Computed values

We ran r²SCAN on tetragonal Mn2SrGe (P4/nmm, #129) and found that its density is 5.13 g/cm³, its energy above competing phases is 8 meV/atom, its cohesive energy is 3.45 eV/atom and its states at Fermi level is 0.18 per eV per atom.
When monoclinic PtNiGeO5 (P2_1/c, #14) is calculated with r²SCAN+U, the formation energy is -1.28 eV/atom.
When GeW2O7 (P21/c) is calculated with r²SCAN+U+rVV10 (remark: the magnetic order is undecided), the largest atomic moment is 0.93 μB, the magnetisation is 0.00 T and the lead of parallel spins over the best other order is -0.2 meV per magnetic atom.
We ran r²SCAN+rVV10 on orthorhombic NiMnTi2Ge2 (Pmn2_1, #31) and found that its magnetic moment is 0.00 μB/atom.
We ran r²SCAN+U on HoCr2O5 (P21/c) and found that its bulk modulus is 178 GPa.
We ran r²SCAN+rVV10 on orthorhombic RuNi3Sb3 (Cmcm, #63) and found that its volume is 16.2 Å³/atom.
When monoclinic MoAl2Te4 (C2/m, #12) is calculated with r²SCAN+rVV10, the density is 4.93 g/cm³, the energy above competing phases is 67 meV/atom, the cohesive energy is 3.74 eV/atom and the states at Fermi level is 0.21 per eV per atom.
We ran r²SCAN+rVV10 on orthorhombic ZrSc2Y2P3 (Pnma, #62) and found that its volume is 20.1 Å³/atom.
When monoclinic Zr2Mn2Y2CaNaO12 (Cc, #9) is calculated with HSE06, the theoretical band gap is 1.49 eV.
We ran r²SCAN on the (010) surface of orthorhombic CaCl2 (Pnnm) and found that its surface energy is 0.32 J/m2.
We ran r²SCAN+rVV10 on trigonal SnSF2 (P3m1, #156) and found that its volume is 16.8 Å³/atom.
We ran r²SCAN+rVV10 on Hg3AsS4Cl (P63mc) and found that its density is 6.43 g/cm³, its energy above competing phases is 7 meV/atom and its cohesive energy is 2.44 eV/atom.
When Fe2Sc2OF10 (Fmmm) is calculated with r²SCAN+U, the formation energy is -3.33 eV/atom.
When SrMn2Co2Al2Si2 (P4mm) is calculated with r²SCAN, the formation energy is -0.38 eV/atom.
We ran r²SCAN on Be4CN4 (P-43m) and found that its volume is 6.3 Å³/atom.
We ran r²SCAN on orthorhombic Cr3BC (Pnma, #62) (without spin polarization) and found that its density is 6.54 g/cm³, its cohesive energy is 4.89 eV/atom and its states at Fermi level is 0.864 per eV per atom.